Computed values

HLE17 run on YbNi₂B₂C [I4/mmm], Fe at the Ni position, 10% Fe finished: density of states N(E) averaged over approximately EF ± 0.4 eV = 0.227 states/eV per atom
HSE06 run on Hf₂PdH₂ [I4/mmm], neutral Pd vacancy, 25-atom cell finished: density of states N(E) averaged over approximately EF ± 0.4 eV = 0.466 states/eV per atom
r2SCAN run on WRu₂Pt [Cmcm] finished: density of states N(E) averaged over approximately EF ± 0.4 eV = 0.496 states/eV per atom, G_Hill = 187.6 GPa, Hill-averaged Young's modulus = 473.0 GPa, Poisson's ratio (Voigt–Reuss–Hill average) = 0.261, aggregate compressional wave velocity VP = 5.868 km s⁻¹, transverse acoustic velocity vT in polycrystalline form = 3.339 km s⁻¹
HSE06 run on AuCu₂GaTe₄ [Amm2] finished: density of states N(E) averaged over approximately EF ± 0.4 eV = 0.352 states/eV per atom
HSE06 run on La2Pd4Sb3As [P-4m2], neutral Pd-on-Sb antisite (5-fold site), 30-atom cell finished: density of states N(E) averaged over approximately EF ± 0.4 eV = 0.360 states/eV per atom
HSE06 run on Sr2Cu3O5 [Cmmm], N substituting for O (site 2 of 3), 1 in 20 (remark: doubtful: the cell isn't fully relaxed) finished: density of states N(E) averaged over approximately EF ± 0.4 eV = 0.196 states/eV per atom
r2SCAN-L run on LaRh6Se8 [R-3], P substituting for Se (3-fold site), 1 in 16 finished: density of states N(E) averaged over approximately EF ± 0.4 eV = 0.469 states/eV per atom
r2SCAN+SOC run on AuCu₄Sn₃ [Pmm2], Zn at the Au position, 1 in 4 finished: density of states N(E) averaged over approximately EF ± 0.4 eV = 0.369 states/eV per atom
PBEsol run on Au₂AgCuIn₂ [P-4m2], neutral antisite Au on the Ag sublattice, 24-atom cell finished: density of states N(E) averaged over approximately EF ± 0.4 eV = 0.363 states/eV per atom
r2SCAN run on Y₄P₃Se [I4/mmm] finished: density of states N(E) averaged over approximately EF ± 0.4 eV = 0.220 states/eV per atom
r2SCAN run on Mg₆ZnInGa [P-62c] finished: density of states N(E) averaged over approximately EF ± 0.4 eV = 0.360 states/eV per atom, mixing energy relative to Mg₆ZnGa₂ and Mg₆ZnIn₂ in the P-62m structure = 5.233 meV per atom
LAK run on NbPdSi [Pnma], vanadium at the Nb position, 25% V finished: density of states N(E) averaged over approximately EF ± 0.4 eV = 0.559 states/eV per atom
vdW-DF-cx run on IrAu₈ [I4/mmm], Cu at the Au position (next to 11 Au and 1 Ir), 4.17% Cu finished: density of states N(E) averaged over approximately EF ± 0.4 eV = 0.563 states/eV per atom
r2SCAN run on MnFeGa [I4mm], neutral antisite Mn on the Ga sublattice, 27-atom cell finished: density of states N(E) averaged over approximately EF ± 0.4 eV = 1.008 states/eV per atom, spin polarization P close to the Fermi level = -23.38 %, total spin magnetic moment of the cell = 46.18 μ_B, largest local magnetic moment (spin contribution) = 2.934 μ_B
HSE06 run on LaNiRuGe₂ [I-4m2], neutral antisite Ni on the Ru sublattice, 25-atom cell finished: density of states N(E) averaged over approximately EF ± 0.4 eV = 0.392 states/eV per atom
HSE06 run on Pd2AuAgSn4 [P2/m], neutral Au-on-Sn antisite (next to 1 Ag, 2 Au and 3 Pd), 32-atom cell finished: density of states N(E) averaged over approximately EF ± 0.4 eV = 0.332 states/eV per atom
LDA run on V3Cu2 [I4/mmm], Zn substituting for Cu, 1 in 10 finished: density of states N(E) averaged over approximately EF ± 0.4 eV = 0.785 states/eV per atom
PBEsol run on Co₃N [P6₃22], O at the N position, 1 in 6 finished: density of states N(E) averaged over approximately EF ± 0.4 eV = 1.229 states/eV per atom, spin polarization P close to the Fermi level = -47.36 %, total spin magnetic moment of the cell = 16.43 μ_B, largest local magnetic moment (spin contribution) = 1.048 μ_B
rVV10 run on VPt₂S₆ [P-3m1], Fe at the vanadium position, 1 in 4 finished: density of states N(E) averaged over approximately EF ± 0.4 eV = 0.394 states/eV per atom, spin polarization P close to the Fermi level = 27.81 %, total spin magnetic moment of the cell = 5.428 μ_B, largest local magnetic moment (spin contribution) = 2.179 μ_B
PBEsol run on Y₄SnTe₄ [C2/m], Cd at the Y position (next to 1 Sn and 5 Te), 8.33% Cd finished: density of states N(E) averaged over approximately EF ± 0.4 eV = 0.219 states/eV per atom
r2SCAN+SOC run on CaLaInSn [F-43m] finished: density of states N(E) averaged over approximately EF ± 0.4 eV = 0.606 states/eV per atom
LDA run on ZrPd7As2 [Fmmm], Au substituting for Pd (12-fold site), 1 in 21 finished: density of states N(E) averaged over approximately EF ± 0.4 eV = 0.468 states/eV per atom
r2SCAN+rVV10 run on BaMg₂Au₂ [I4/mmm] finished: density of states N(E) averaged over approximately EF ± 0.4 eV = 0.478 states/eV per atom
HSE06 run on TiNi₂Si₃ [I4/mmm], Zn at the Ni position (5-fold site), 1 in 16 finished: density of states N(E) averaged over approximately EF ± 0.4 eV = 0.309 states/eV per atom